Simulation summary

Compound & Method & Remark & Reaction energy (each species adsorbed separately) [eV] \\
\hline
dissociation step *Si(CH3)2(OH) → *Si(CH3)(OH) + *CH3 on the (0001) facet of Ru & rev-vdW-DF2 & not checked against measurements & -0.41 \\